Computed values

ωB97X-D3(BJ) predicts that gaseous WOCl4⁺ (doublet, cation of: tetrachlorooxotungsten) has a lowest Hirshfeld spin population on one Cl atom of 0.00 and a highest Hirshfeld spin population on one Cl atom of 0.50.
RPBE gives an ordered alloy formed by replacing 1 out of every 16 Si atoms with Pb in silicon (Si) (Fd3̄m, no. 227) (F4̄3m Si₁₅Pb cell, zero net charge, [111] tensile loading, transverse and shear stresses relaxed) a true tensile stress (at 1% tensile strain) of 1.52 GPa, a true tensile stress (at 2.5% tensile strain) of 3.73 GPa, a true tensile stress (at 5% tensile strain) of 7.13 GPa, a true tensile stress (at 7.5% tensile strain) of 10.1 GPa, a true tensile stress (at 10% tensile strain) of 12.5 GPa and a true tensile stress (at 12.5% tensile strain) of 14.2 GPa.
HSE06 on r2SCAN+rVV10 geometries predicts that antipolar Pbca-HfO₂ with 3.12% of the host cations replaced by calcium and 1.56% of the oxygen sites left vacant to compensate (on a (001) polar-phase template at 0% epitaxial strain, in its own energetically favored orientation, one Hf₃₁CaO₆₃ quasirandom configuration) (remark: not checked against measurements) has a highest filled level relative to the polar Pca21 film's (aligned at the anions) of -0.09 eV and a lowest empty level relative to the polar Pca21 film's (aligned at the anions) of 0.16 eV.
r2SCAN+rVV10 predicts that the reaction MoCl5 → MoCl4* + Cl* at a full inhibitor layer of acetylacetone (enol) (bound by Hacac + OH* → C5H7O2* + H2O; 2.8 per nm²) on native cobalt oxide, modelled as wurtzite CoO(0001) with 5.7 bridging OH/nm² (surface cell area 1.40 nm²) (remark: not checked against measurements; its electronic state is in doubt; other bonds change too) has a reaction energy (from the separated reactants to the adsorbed products) of -3.17 eV.